Simulation summary

When Pt4NiAl2Co3 [Amm2, No. 38] is calculated with DFT (r2SCAN), the formation energy is -0.49 eV/atom. When HgTe [P4_2/mnm, No. 136] is calculated with DFT (r2SCAN), the formation energy is -0.18 eV/atom. In the lab, HgTe (F-43m) shows a formation enthalpy of -7.6 kcal/mol (298 K).